DFT results

Compound; Symmetry; experimental value; Functional; Birefringence; Refractive index
GeSeS; I212121; -; r2SCANh, of the electrons alone, at long wavelengths; 0.045; 2.365
PbAl2O4; Ama2; PbAl2O4 (phase not stated): refractive index = 1.91 (at 589 nm, middle principal value); r2SCAN0, of the electrons alone, at long wavelengths; 0.037; 1.797